Simulation summary

trigonal CdHgSSe [P3m1]; PET-OMat-S (machine-learned potential) (remark: without LO-TO splitting); maximum zone-center phonon frequency (no LO-TO splitting) 263 cm-1
tetragonal MoRh₂ [I4/mmm]; hybrid DFT (HSE06) (remark: without LO-TO splitting); maximum zone-center phonon frequency (no LO-TO splitting) 255 cm-1